Q: What does r²SCAN on HSE06 geometries give for the N_O–N_O complex in rutile SnO2 (space group No. 136) (charge -1, spin 1/2, about Cs symmetry, nucleus: Sn with 1 N at 2.01 Å and 5 O at 2.09 to 2.10 Å, 3.57 Å from the atom with the most spin) (remark: the isotropic part lacks core polarization)?
A: The isotropic component of the tin-119 hyperfine tensor is 45.5 MHz and the A_dip(¹¹⁹Sn) (A∥ = A_iso + 2A_dip) is 1.11 MHz.